First-principles data

Calculations on TaV3C2N2 [P3m1] with HSE06 hybrid DFT yield a theoretical Eg of 0.00 eV.

Calculations on W2S3Se [P3m1] with HSE06+D3(BJ) yield a theoretical Eg of 1.49 eV.

With HISS, we obtain for MgSnF6 [R-3] a theoretical Eg of 9.10 eV.

Calculations on CdHfN2 [I41/amd, #141] (lattice fixed to that of MgHfN2) with DFT (PBEsol) yield a theoretical Eg of 0.47 eV.

With N12-SX, we obtain for HgPbSSe [P63mc, #186] a theoretical Eg of 1.17 eV.

Calculations on ZnSiN2 [R-3m, #166] (P = 2 GPa) with HSE06@PBE yield a theoretical Eg of 3.70 eV.

With HSE06 hybrid DFT, we obtain for TiVZn4 [F-43m] (remark: not the ground state) a theoretical Eg of 0.00 eV.

Calculations on MgHg6Te7 [R3m, #160] (uniaxial ε_[0001] = +1.6%, ε⊥ = 0) with HISS yield a theoretical Eg of 0.43 eV.

With HSE06 hybrid DFT, we obtain for ordered Mg0.5Hg0.5S [P3m1, #156] (uniaxial strain ∥ [1-100]: +2.25%) a theoretical Eg of 1.45 eV.

With HSE06 hybrid DFT, we obtain for CaMgS2 [Cmcm, #63] a theoretical Eg of 4.00 eV.

With v2-sregTM, we obtain for TaTiWSi6 [Fmm2, #42] a theoretical Eg of 0.00 eV.

With HSE06 hybrid DFT, we obtain for Fe3PdC [Pm-3m, #221] a theoretical Eg of 0.00 eV.

Calculations on LaYBi [P4/nmm, #129] with HSE06 hybrid DFT yield a theoretical Eg of 0.00 eV.

With AM05+U+SOC, we obtain for MnHg3Se4 [P-42m, #111] a theoretical Eg of 0.00 eV.

Calculations on ordered Mg0.25Cd0.75Te [R3m, #160] with DFT (PBEsol) yield a theoretical Eg of 0.93 eV.

Calculations on Ti2CuAl5 [P4/mmm, #123] with HSE06 hybrid DFT yield a theoretical Eg of 0.00 eV.

With HSE06 hybrid DFT, we obtain for CoAuIn4 [P4/mmm, #123] a theoretical Eg of 0.00 eV.

With HSE06 hybrid DFT, we obtain for Sn2Ge3Se2Te3 [R3m, #160] a theoretical Eg of 0.40 eV.

Calculations on BeCd2ZnTe4 [R3m] (+3% biaxial strain in the (0001) plane) with HSE06 hybrid DFT yield a theoretical Eg of 1.85 eV.

Calculations on ZrAlZn [I4mm, #107] with r2SCAN meta-GGA yield a theoretical Eg of 0.00 eV.

With BLYP, we obtain for ZrSc7Sb4 [I-42m, #121] a theoretical Eg of 0.00 eV.

Calculations on LaAuAl [P-62m, #189] (lattice fixed to that of LaNiAl) with HSE06 hybrid DFT yield a theoretical Eg of 0.00 eV.

Measurements on Si0.5Ge0.5 (alloy, amorphous) find an optical gap of 1.43 eV (film, hydrogenated a-Si,Ge:H, about 50 at.% Ge, magnetron sputtered, Tauc plot). Calculations on ordered Si0.5Ge0.5 [Pnnm, #58] with TASK yield a theoretical Eg of 0.89 eV.

With DFT-LDA, we obtain for InGeTe [C2/m, #12] a theoretical Eg of 0.00 eV.

Calculations on MgInBr2Cl [P4/mmm, #123] (uniaxial strain ∥ [110]: +2%) with HSE06 hybrid DFT yield a theoretical Eg of 3.54 eV.

Calculations on GeZr2S3Se3 [P3m1, #156] (under biaxial strain of +1.5% in the (10-10) plane) with vdW-DF2 yield a theoretical Eg of 0.00 eV.

With HSE06 hybrid DFT, we obtain for Ti2CuAl3 [R-3m, #166] (under biaxial strain of +2.25% in the (11-20) plane) a theoretical Eg of 0.00 eV.

Calculations on ScRh2NiB [P4/mmm, #123] with HSE06 hybrid DFT yield a theoretical Eg of 0.00 eV.

Calculations on Pb4SSe2Te [P2/m] (+1.6% biaxial strain in the (001) plane, other dimensions held) with DFT (PBEsol) (remark: doubtful: the gap is so narrow that the bands may be crossed or inverted) yield a theoretical Eg of 0.09 eV.

Calculations on ZrAuZn2 [Fm-3m, #225] with SCAN+rVV10 yield a theoretical Eg of 0.00 eV.

Calculations on Nb4Rh4Sn3Sb [P-43m, #215] (lattice fixed to that of Nb4Rh4Bi3Sb) with DFT (PBEsol) yield a theoretical Eg of 0.00 eV.

With SOGGA, we obtain for Ge2MnSe4 [R-3m, #166] (P = 1 GPa) a theoretical Eg of 0.00 eV.